- In2 O6 Sr3 (space group I4/mmm, tetragonal): r²SCAN field gradient Vzz (In) 6.31 ×10²¹ V/m², field gradient's asymmetry (In) 0.00, quadrupole coupling size (In) 118 MHz, highest NQR line (In) 19.6 MHz
- pyrochlore Tm2V2O7: r2SCAN+U field gradient Vzz (V) -6.55 ×10²¹ V/m², field gradient's asymmetry (V) 0.00, quadrupole coupling size (V) 8.23 MHz, highest NQR line (V) 1.76 MHz
- YAgAl3 (space group I-4m2): r²SCAN field gradient Vzz (Y) 4.07 ×10²¹ V/m², field gradient's asymmetry (Y) 0.00, field gradient Vzz (Ag) -3.92 ×10²¹ V/m², field gradient's asymmetry (Ag) 0.00
- aluminium cyclohexaphosphate (aluminum metaphosphate): r²SCAN field gradient Vzz (Al) -0.31 ×10²¹ V/m², field gradient's asymmetry (Al) 0.52, quadrupole coupling size (Al) 1.10 MHz, highest NQR line (Al) 0.316 MHz
- P1 Y2 (space group R-3m, rhombohedral): r2SCAN+rVV10 field gradient Vzz (Y) -1.12 ×10²¹ V/m², field gradient's asymmetry (Y) 0.00, field gradient Vzz (P) 1.96 ×10²¹ V/m², field gradient's asymmetry (P) 0.00
- Al8 Ni4 Y1 (space group I4/mmm, tetragonal): r²SCAN field gradient Vzz (Y) 1.73 ×10²¹ V/m², field gradient's asymmetry (Y) 0.00, field gradient Vzz (Ni) -3.03 ×10²¹ V/m², field gradient's asymmetry (Ni) 0.33, quadrupole coupling size (Ni) 11.9 MHz, highest NQR line (Ni) 6.04 MHz
- S3 Se1 Sn1 Sr2 (space group Ama2, orthorhombic): r2SCAN+rVV10 field gradient Vzz (Sn) 3.80 ×10²¹ V/m², field gradient's asymmetry (Sn) 0.19, field gradient Vzz (Se) 33.6 ×10²¹ V/m², field gradient's asymmetry (Se) 0.14
- CsAgMn2I8 (space group R-3): r2SCAN+U+rVV10 field gradient Vzz (Mn) -0.58 ×10²¹ V/m², field gradient's asymmetry (Mn) 0.00, quadrupole coupling size (Mn) 4.65 MHz, highest NQR line (Mn) 1.40 MHz
- Br1 Pa2 Se4 (space group Ima2, orthorhombic): r2SCAN+rVV10 field gradient Vzz (Br) -17.2 ×10²¹ V/m², field gradient's asymmetry (Br) 0.01, quadrupole coupling size (Br) 128 MHz, highest NQR line (Br) 64.2 MHz
- Au5 La1 Si2 (space group Immm, orthorhombic): r²SCAN field gradient Vzz (La) 4.80 ×10²¹ V/m², field gradient's asymmetry (La) 0.88, quadrupole coupling size (La) 23.9 MHz, highest NQR line (La) 4.70 MHz, field gradient Vzz (Si) 2.60 ×10²¹ V/m², field gradient's asymmetry (Si) 0.66
- Ga2 Ni9 Ta1 (space group P4/mmm, tetragonal): r²SCAN field gradient Vzz (Ta) 3.32 ×10²¹ V/m², field gradient's asymmetry (Ta) 0.00, quadrupole coupling size (Ta) 255 MHz, highest NQR line (Ta) 54.6 MHz, field gradient Vzz (Ga) 0.33 ×10²¹ V/m², field gradient's asymmetry (Ga) 0.00
- Ba3 Te2 (space group R-3m, rhombohedral): r2SCAN+rVV10 field gradient Vzz (Te) 1.33 ×10²¹ V/m², field gradient's asymmetry (Te) 0.00
- LaNb2Al4 (space group I4/mmm): r²SCAN field gradient Vzz (La) 2.41 ×10²¹ V/m², field gradient's asymmetry (La) 0.00, quadrupole coupling size (La) 12.0 MHz, highest NQR line (La) 2.58 MHz, field gradient Vzz (Nb) -3.06 ×10²¹ V/m², field gradient's asymmetry (Nb) 0.00
- Cs3RbAu4 (space group Pmmm): r²SCAN field gradient Vzz (Rb) 0.74 ×10²¹ V/m², field gradient's asymmetry (Rb) 0.77, quadrupole coupling size (Rb) 2.38 MHz, highest NQR line (Rb) 1.30 MHz
- S6 Sc2 Tl2 U1 (space group C2/m, monoclinic): r2SCAN+rVV10 field gradient Vzz (Tl) -8.64 ×10²¹ V/m², field gradient's asymmetry (Tl) 0.10, field gradient Vzz (Sc) 0.58 ×10²¹ V/m², field gradient's asymmetry (Sc) 0.29, quadrupole coupling size (Sc) 3.08 MHz, highest NQR line (Sc) 0.654 MHz
- Tl2PbCeI8 (space group P2/m): r2SCAN+rVV10 field gradient Vzz (Tl) 9.91 ×10²¹ V/m², field gradient's asymmetry (Tl) 0.24, field gradient Vzz (Pb) -17.4 ×10²¹ V/m², field gradient's asymmetry (Pb) 0.20